LiCl in P63mc / the RPA on a second structure type (on r2SCAN's orbitals) / random phase approximation (RPA) energy difference, rocksalt (RS) minus this structure: -5 meV atom⁻¹
WZ InP / the RPA on a second structure type (on r2SCAN's orbitals) / random phase approximation (RPA) energy difference, rocksalt (RS) minus this structure: 244 meV atom⁻¹
zinc-blende BeSe in F-43m, No. 216 / the RPA on a second structure type (on r2SCAN's orbitals) / random phase approximation (RPA) energy difference, rocksalt (RS) minus this structure: 607 meV atom⁻¹